Calculated properties

Calculations on T-type ytterbium(III) sulfide with r2SCAN meta-GGA (remark: the magnetic order is undecided) yield a site magnetic moment (max.) of 0.74 μB, a Js of 0.09 T and an E(lowest non-FM order) − E(FM) of -9 meV per magnetic atom. Calculations on BaPr3Ni2O8 (#38) with r2SCAN+U (remark: 4f moments left out; the magnetic order is undecided) yield a site magnetic moment (max.) of 1.53 μB, a Js of 0.19 T and an E(lowest non-FM order) − E(FM) of 0.0 meV per magnetic atom. Calculations on Mn2Co2Al7 (#12) with r2SCAN meta-GGA yield a site magnetic moment (max.) of 2.65 μB, a Js of 0.00 T, a Fermi-level spin polarization magnitude of 0.00 % and an E(lowest non-FM order) − E(FM) of -25 meV per magnetic atom. Calculations on V12FeGa3 (#47) with r2SCAN meta-GGA yield a site magnetic moment (max.) of 1.71 μB, a Js of 0.12 T, a Fermi-level spin polarization magnitude of 12 % and an E(lowest non-FM order) − E(FM) of 7 meV per magnetic atom. With r2SCAN+rVV10, we obtain for Dy2CuGe4O12 (P-1) (remark: 4f moments left out; the magnetic order is undecided) a site magnetic moment (max.) of 0.71 μB, a Js of 0.05 T and an E(lowest non-FM order) − E(FM) of 0.0 meV per magnetic atom. With HSE06 hybrid DFT, we obtain for Cu3ScO6 (#65) a site magnetic moment (max.) of 1.08 μB, a Js of 0.00 T and an E(lowest non-FM order) − E(FM) of -19 meV per magnetic atom. With r2SCAN meta-GGA, we obtain for BaGdCuO2(BO3) (P4bm) (remark: the magnetic order is undecided) a site magnetic moment (max.) of 6.90 μB, a Js of 0.00 T and an E(lowest non-FM order) − E(FM) of -40 meV per magnetic atom. Calculations on La3Zn2Ge2 (#71) with r2SCAN meta-GGA yield a site magnetic moment (max.) of 0.23 μB, a Js of 0.00 T, a Fermi-level spin polarization magnitude of 0.00 % and an E(lowest non-FM order) − E(FM) of -10 meV per magnetic atom.